First-principles data

Calculations on the metal with the most spin at an O vacancy (charge +1) in amorphous gallium zinc oxide with an atomic Ga:Zn ratio of 2:1 with HSE06 on r²SCAN geometries (remark: not checked against measurements; a learned potential made the glass; this method's Ga and In couplings were 30 to 70% too small in two measured radicals; the isotropic part lacks core polarization; such forms are almost never the stable ones; some sites may ionize in a larger cell) yield an isotropic ⁶⁹Ga hyperfine coupling (mean over 23 sites where that is Ga) of 2024 MHz, an isotropic ⁶⁹Ga hyperfine coupling (lowest of 23 sites where that is Ga) of 967 MHz, an isotropic ⁶⁹Ga hyperfine coupling (highest of 23 sites where that is Ga) of 3450 MHz, a scatter (1σ) of the isotropic ⁶⁹Ga hyperfine coupling (over 23 sites where that is Ga) of 785 MHz, an isotropic ⁶⁹Ga hyperfine coupling (mean over the 20 sites where it's bonded to 3 O) of 2116 MHz and an isotropic ⁶⁹Ga hyperfine coupling (mean over the 3 sites where it's bonded to 4 O) of 1411 MHz.
Calculations on a Ga atom (neighbours O at 1.84, 1.88, 1.99, 1.99 and 2.05 Å; nearest metal Ga at 2.78 Å; 4.8 Å from the defect) at an O vacancy (charge +1; the missing O was bonded to 3 Ga; nearest metals Ga at 1.8 Å, Ga at 1.8 Å, Ga at 2.0 Å, Ga at 3.3 Å and Ga at 3.5 Å) in amorphous indium gallium oxide with an atomic In:Ga ratio of 1:5 with HSE06 on r²SCAN geometries (remark: not checked against measurements; a learned potential made the glass; this method's Ga and In couplings were 30 to 70% too small in two measured radicals; the isotropic part lacks core polarization; this form is never the stable one in HSE06) yield a Ga-69 isotropic HFCC of 39.4 MHz, a smallest-magnitude principal value of the ⁶⁹Ga hyperfine tensor of 36.4 MHz, a principal ⁶⁹Ga hyperfine coupling constant of intermediate magnitude of 36.6 MHz and a principal ⁶⁹Ga hyperfine coupling constant of largest magnitude of 45.2 MHz.
Calculations on a Ga atom (neighbours O at 1.82, 1.91 and 1.96 Å; nearest metal Ga at 3.10 Å; 2.02 Å from the defect) with the most spin in its sphere at an O vacancy holding one H (charge 0; as H on metal; the missing O was bonded to 3 Ga; nearest metals Ga at 1.8 Å, Ga at 2.0 Å, Ga at 2.1 Å, Ga at 3.2 Å and Ga at 3.4 Å) in amorphous gallium zinc oxide with an atomic Ga:Zn ratio of 5:1 with r2SCAN meta-GGA (remark: not checked against measurements; a learned potential made the glass; it may ionize in a larger cell; this method's Ga and In couplings were 30 to 70% too small in two measured radicals; the isotropic part lacks core polarization; this form is never the stable one in HSE06) yield a Ga-69 isotropic HFCC of 4352 MHz, a smallest-magnitude principal value of the ⁶⁹Ga hyperfine tensor of 4288 MHz, a principal ⁶⁹Ga hyperfine coupling constant of intermediate magnitude of 4290 MHz and a principal ⁶⁹Ga hyperfine coupling constant of largest magnitude of 4479 MHz.
Calculations on a Ga atom (neighbours O at 1.81, 1.85 and 1.92 Å; nearest metal Ga at 3.10 Å; 1.89 Å from the defect) with the most spin in its sphere at an O vacancy (charge +1; the missing O was bonded to 1 In, 1 Ga and 2 Zn; nearest metals Ga at 1.9 Å, In at 2.2 Å, Zn at 2.4 Å, Zn at 2.6 Å and Ga at 3.4 Å) in a-InGaZnO4 model prepared by cooling at 270 K/ps with LAK on r²SCAN geometries (remark: not checked against measurements; a learned potential made the glass; the isotropic part lacks core polarization; this form is never the stable one in HSE06) yield a Ga-69 isotropic HFCC of 2145 MHz, a smallest-magnitude principal value of the ⁶⁹Ga hyperfine tensor of 2074 MHz, a principal ⁶⁹Ga hyperfine coupling constant of intermediate magnitude of 2076 MHz and a principal ⁶⁹Ga hyperfine coupling constant of largest magnitude of 2286 MHz.
With LAK on r²SCAN geometries, we obtain for a Ga atom (neighbours O at 1.87, 1.92, 1.99 and 2.21 Å; nearest metal Ga at 2.89 Å; 1.8 Å from the defect) with the most spin in its sphere at an O vacancy (charge +1; the missing O was bonded to 2 Ga and 1 Zn; nearest metals Ga at 1.8 Å, Zn at 2.0 Å, Ga at 2.7 Å, Ga at 3.5 Å and Ga at 3.6 Å) in amorphous gallium zinc oxide with an atomic Ga:Zn ratio of 1:1 (remark: not checked against measurements; a learned potential made the glass; the isotropic part lacks core polarization; this form is never the stable one in HSE06) a Ga-69 isotropic HFCC of 2709 MHz, a smallest-magnitude principal value of the ⁶⁹Ga hyperfine tensor of 2633 MHz, a principal ⁶⁹Ga hyperfine coupling constant of intermediate magnitude of 2635 MHz and a principal ⁶⁹Ga hyperfine coupling constant of largest magnitude of 2859 MHz.
Calculations on a Ga atom (neighbours O at 1.87, 1.90, 1.91, 2.01 and 2.02 Å; nearest metal Ga at 2.87 Å; 5.08 Å from the defect) at an O vacancy (charge +1; the missing O was bonded to 1 In, 2 Ga and 1 Zn; nearest metals Ga at 1.8 Å, Zn at 2.3 Å, Ga at 2.4 Å, In at 2.5 Å and Ga at 3.6 Å) in amorphous phase of In-Ga-Zn-O with 1:2:1 cation stoichiometry with r2SCAN meta-GGA (remark: not checked against measurements; a learned potential made the glass; this method's Ga and In couplings were 30 to 70% too small in two measured radicals; the isotropic part lacks core polarization; this form is never the stable one in HSE06) yield a Ga-69 isotropic HFCC of 59.7 MHz, a smallest-magnitude principal value of the ⁶⁹Ga hyperfine tensor of 57.9 MHz, a principal ⁶⁹Ga hyperfine coupling constant of intermediate magnitude of 58.1 MHz and a principal ⁶⁹Ga hyperfine coupling constant of largest magnitude of 63.2 MHz.
With HSE06 on r²SCAN geometries, we obtain for a Ga atom (neighbours O at 1.82, 1.84 and 1.86 Å; nearest metal Ga at 2.94 Å; 1.88 Å from the defect) with the most spin in its sphere at an O vacancy (charge +1; the missing O was bonded to 1 In and 1 Ga; nearest metals Ga at 1.9 Å, In at 1.9 Å, Ga at 2.7 Å, Zn at 3.0 Å and Ga at 3.6 Å) in amorphous phase of In-Ga-Zn-O with 1:4:1 cation stoichiometry (remark: not checked against measurements; a learned potential made the glass; this method's Ga and In couplings were 30 to 70% too small in two measured radicals; the isotropic part lacks core polarization; this form is never the stable one in HSE06) a Ga-69 isotropic HFCC of 1267 MHz, a smallest-magnitude principal value of the ⁶⁹Ga hyperfine tensor of 1204 MHz, a principal ⁶⁹Ga hyperfine coupling constant of intermediate magnitude of 1206 MHz and a principal ⁶⁹Ga hyperfine coupling constant of largest magnitude of 1392 MHz.
Calculations on a Ga atom (neighbours O at 1.85, 1.88, 1.89, 1.92 and 2.22 Å; nearest metal Ga at 2.80 Å; 4.99 Å from the defect) at an O vacancy (charge +1; the missing O was bonded to 3 Ga; nearest metals Ga at 1.6 Å, Ga at 2.8 Å, Ga at 2.9 Å, Ga at 3.2 Å and Ga at 3.3 Å) in amorphous Ga2O3 (a-Ga2O3) with HSE06 on r²SCAN geometries (remark: not checked against measurements; a learned potential made the glass; this method's Ga and In couplings were 30 to 70% too small in two measured radicals; the isotropic part lacks core polarization; this form is never the stable one in HSE06) yield a Ga-69 isotropic HFCC of 69.1 MHz, a smallest-magnitude principal value of the ⁶⁹Ga hyperfine tensor of 66.8 MHz, a principal ⁶⁹Ga hyperfine coupling constant of intermediate magnitude of 67.0 MHz and a principal ⁶⁹Ga hyperfine coupling constant of largest magnitude of 73.5 MHz.